Simulation summary

AgRbSiF₆ in #149 / SevenNet-0+D3(BJ) (machine-learned potential) (remark: without LO-TO splitting) / maximum zone-center phonon frequency (no LO-TO splitting): 662 cm⁻¹
Pt2CuAl4 in I4/mmm / PET-OMat-S (machine-learned potential) / incompressibility: 115 GPa